crystal & system & method & remark & result \\
\hline
amorphous In-Zn oxide (In:Zn = 1:1) & Zn atom (bonded to 4 O; 3.54 Å from the defect) at an O vacancy (charge 0; the missing O was bonded to 2 In and 1 Zn; nearest metals In at 1.7 Å, Zn at 1.7 Å, In at 1.8 Å, Zn at 3.4 Å and Zn at 3.5 Å) & DFT-r2SCAN & such values missed their lab check; a learned potential made the glass & ⁶⁷Zn quadrupole coupling constant (C_Q) 22.3 MHz; electric field gradient asymmetry parameter 0.63 \\
amorphous In-Ga-Zn oxide (In:Ga:Zn = 4:1:1) & O atom (bonded to 2 In and 2 Zn; 2.63 Å from the defect) at an O vacancy holding two H (charge +2; as one H on metal and a hydroxyl; the missing O was bonded to 2 In, 1 Ga and 1 Zn; nearest metals In at 1.6 Å, Ga at 2.4 Å, In at 2.5 Å, Zn at 2.8 Å and In at 3.7 Å) & DFT-r2SCAN & not checked against measurements; a learned potential made the glass; without the cell's charged background, about 0.2 eV higher per unit of positive charge; with the core hole its sign may differ & initial-state O 1s core-level shift (CLS) from the mean O binding energy in the defect-free film 0.31 eV; O 1s BE shift (initial state only, same atom, defective minus pristine) 0.40 eV \\
gas-phase dissociation RhCp(C2H4)2 → RhCp(C2H4) + C2H4 & - & ωB97M-V//ωB97X-D3(BJ) & not checked against measurements & bond dissociation energy D_0 1.58 eV \\
single Pt atom on freestanding 1H-NbS2 monolayer with one S vacancy in the top S layer & at the first-order saddle point of the penetration path & rev-vdW-DF2 & - & sheet distortion energy (E_dist) 3.20 eV \\